HSE06 with spin-orbit coupling run on Ga₄CdSb₄Se (Imm2) finished: energy gap Eg from the HSE06 hybrid functional with spin–orbit interaction = 0.40 eV, HSE06 spin-splitting energy ΔE at the VBM = 19 meV, HSE06 linear spin-splitting constant α_VBM = 1.64 eV Å, Rashba contribution to the spin texture at the valence band edge (HSE06) = 69 %, fraction of the valence-band-edge spin texture along a single axis (HSE06) = 96 %, overall proportion of VBM spin polarization along one axis from HSE06 = 91 %
r²SCAN run on wakefieldite (yttrium orthovanadate) finished: calculated density = 4.24 g/cm^3, formation energy with respect to competing phases = -200 meV per atom, E_coh = 6.65 eV atom⁻¹; vs observed: density = 4.23 g/cm³ (single crystal, 300 K)